Computed values

[r2SCAN meta-GGA] BMg2Ni6 (space group Fm-3m, No. 225): μ_Ni = 0.12 μ_B
[r2SCAN meta-GGA] MnSn2Ta6 (space group P-62m, No. 189): μ_Mn = 1.29 μ_B
[r2SCAN+rVV10] Ag3Br6I2Re (space group C2/m, No. 12): μ_Re = 1.65 μ_B, μ_I = -0.06 μ_B
[r2SCAN+rVV10] Fr2LiEuAt6 (space group Fm-3m): μ_Eu = 6.56 μ_B, μ_At = -0.06 μ_B
[r2SCAN+U] F6NiTl2V (space group Fm-3m, No. 225): μ_Ni = 1.77 μ_B, μ_V = 2.31 μ_B, μ_F = 0.04 μ_B
[r2SCAN meta-GGA] MnNiSn (space group F-43m, No. 216): μ_Mn = 3.83 μ_B, μ_Ni = 0.08 μ_B, μ_Sn = -0.09 μ_B
[r2SCAN meta-GGA] Cs5F12Np2 (space group C2/m, No. 12): μ_Np = 3.03 μ_B
[r2SCAN+U] La3O8PuRb4 (space group R-3m, No. 166): μ_Pu = 4.44 μ_B